Calculated properties

[PBEsol (partly with r2SCAN force constants) + T-matrix and Boltzmann transport] monoclinic zirconium dioxide [P2₁/c, No. 14], Ni interstitial, +2 charge state, 1 × 10²⁰ defects per cm³, excluding scattering by free carriers, isotropic average (remark: the same calculation in r2SCAN missed its lab check on dopants that give free carriers; the defect's scattering is probably a little low; the host's anharmonic force constants fit less well than usual): lattice thermal conductivity at 300 K (free paths limited by boundaries to 20 nm) = 4.61 W/(m K), lattice thermal conductivity at 300 K (free paths limited by boundaries to 100 nm) = 6.64 W/(m K), lattice thermal conductivity at 300 K (free paths limited by boundaries to 1000 nm) = 8.68 W/(m K)
[HSE06+D3(BJ)] O dangling bond (backed by one Si) with added H near the interface of amorphous SiO2 on monolayer MoS2, z = 3.4 Å into amorphous SiO₂, with z = 0 at interface 2 (remark: one site in one model; shallow levels aren't counted; a lower structure may be missing): stable charge across the gap of monolayer MoS2 = 0.00 e